Formula  Space group  System  Method  Remark  Result
CdSnS2  R3m  +1.5% uniaxial strain along [1-100]  r²SCAN+rVV10  -  directionally averaged hole effective mass (harmonic mean) 0.501 m_0; strain energy 0.545 meV/atom; tension-positive uniaxial stress 0.489 GPa
In1 O6 Rb1 Zr2  I-42m  at 2 GPa  revTPSS  -  calculated band gap 1.77 eV
ordered In0.5Al0.5N  P3m1  -  PBEsol  -  directionally averaged hole effective mass (harmonic mean) 0.467 m_0
TaRuCoAl  P4mm  -0.75% biaxial strain in the (001) plane  PET-OMAD-S (machine-learned potential)  -  lowest optical-branch frequency at the BZ center (negative for an imaginary mode) 150.2 cm-1
Cs2OsCl3Br3  Fmm2  -  MACE-MPA-0 (machine-learned potential)  -  compression modulus 8 GPa
ordered Ga0.5In0.5As0.5Sb0.5  R3m  -  PET-OMat-S (machine-learned potential)  -  enthalpy of formation -0.12 eV atom⁻¹
Au4 Cr1  I4/m  spins alternating (110) planes  PBEsol  -  net magnetization 0.00 Bohr magnetons per atom
CdF2  P42/mnm  +2.4% biaxial strain in the (001) plane, other dimensions held  PBEsol  doubtful  directionally averaged hole effective mass (harmonic mean) 1.488 m_0; strain energy 7.165 meV/atom
Cu3 Ni3 Si2  R-3m  -  r2SCAN  -  electronic DOS in a window of about ±0.2 eV centered on the Fermi energy 0.377 states/eV per atom
NaCl-type sodium bromide  -  -0.75% biaxial strain in the (111) plane  PET-MAD-S 1.6 (machine-learned potential)  -  strain energy 0.374 meV/atom; mean in-plane normal stress in the tension-positive convention -0.302 GPa
ordered SnS0.5Te0.5  P4/mmm  -  r2SCAN  -  cell volume per atom 28.8 Å³/atom
NiO  Fm-3m  -  PBEsol  doubtful  electronic DOS in a window of about ±0.2 eV centered on the Fermi energy 0.908 states/eV per atom; ⟨vF⟩ 4.231 10⁵ m/s
InSe  -  sheet, +3% biaxial strain in its plane  GLLB-SC  -  CBM effective mass 0.20 m_0
Al2 Cr1 Li3 O6  P21/c  -  PBE+U  -  calculated gap between occupied and unoccupied bands at the sampled k-points (may overestimate the band gap, reported as 0 below 0.1 eV) 2.86 eV
C1 N1 Nb1 Ta1  P4/mmm  +1.5% uniaxial strain along [001]  PET-OMAD-S (machine-learned potential)  -  cell volume per atom 10.8 Å³/atom
ordered Na0.5Li0.5NbO3  R3  -  BLYP  -  enthalpy of formation -2.81 eV atom⁻¹